When AlCu2GaS4 [I-4] (pair: Al Ga) is calculated with a learned potential, the lowest two-atom swap energy from a machine-learned potential (MLIP-relaxed cells, no DFT relaxation) is -0.02 eV and the MLIP energy of the most stable alternative ordering relative to the crystal (smallest cells, or any cell if clearly below the crystal, relaxed with the MLIP but not DFT) is -1 meV per atom.